DFT results

Within HSE06//r²SCAN+rVV10, free-OH-terminated a-SiO$_{2}$ with 4.1 HF/nm² adsorbed (rearranged structure) (1.45 nm² supercell) (remark: a rebuilt layer, which a real surface needn't reach; one patch of a glass that a learned potential made) is found to have an energy of the highest occupied electronic state in the slab's upper half, with the vacuum level at zero of -9.50 eV and a LUMO level of the upper half of the slab relative to vacuum of -1.94 eV.

initially clean rutile TiO$_{2}$(110) with 5.2 O atoms per nm² each replaced by 2 Cl atoms (1.15 nm² supercell) was studied in HSE06//r²SCAN+rVV10 (remark: a rebuilt layer, which a real surface needn't reach; sensitive to the slab's thickness), where its energy of the highest occupied electronic state in the slab's upper half, with the vacuum level at zero equals -9.01 eV and its LUMO level of the upper half of the slab relative to vacuum equals -5.72 eV.

a rearranged form of bare monoclinic HfO2(001), after replacing 8.5 O per nm² by S (1.05 nm² cell) was studied in HSE06//r²SCAN+rVV10 (remark: a rebuilt layer, which a real surface needn't reach), where its energy of the highest occupied electronic state in the slab's upper half, with the vacuum level at zero equals -7.49 eV and its LUMO level of the upper half of the slab relative to vacuum equals -4.40 eV.

Within HSE06//r²SCAN+rVV10, initially clean amorphous InGaZnO$_{4}$ after adsorption of 0.9 HF/nm² (1.16 nm² supercell) (remark: one patch of a glass that a learned potential made) is found to have an energy of the highest occupied electronic state in the slab's upper half, with the vacuum level at zero of -7.53 eV and a LUMO level of the upper half of the slab relative to vacuum of -4.43 eV.

initially clean amorphous Al$_{2}$O$_{3}$ after adsorption of 14.4 HCl/nm² (1.11 nm² supercell) was studied in r²SCAN+rVV10 (remark: a rebuilt layer, which a real surface needn't reach; one patch of a glass that a learned potential made), where its energy of the highest occupied electronic state in the slab's upper half, with the vacuum level at zero equals -7.82 eV and its LUMO level of the upper half of the slab relative to vacuum equals -3.17 eV.